{"formula": "indium sulfide", "sg": "#167", "case": "point defect S(In)", "xc": "r2SCAN with HSE06 band edges", "remark": "further charges may be stable", "(+1/-1) charge transition level above the VBM [eV]": 1.28, "(+1/-1) charge transition level below the CBM [eV]": 0.11}
{"formula": "2H-niobium disulfide(0001) surface", "case": "terminated by S over Nb, from the bulk band edges", "xc": "r2SCAN+rVV10", "ionization potential [eV]": 6.32}
{"formula": "Cu2Ti3O8(110) surface", "sg": "#12", "case": "terminated by O over O and Cu, from the bulk band edges", "xc": "r2SCAN", "electron affinity (EA) [eV]": 5.89}
{"formula": "Zn2OS", "sg": "#122", "case": "point defect N(S)", "xc": "r2SCAN with HSE06 band edges", "emission FWHM at 300 K for electron capture in charge state 0 [eV]": 0.39}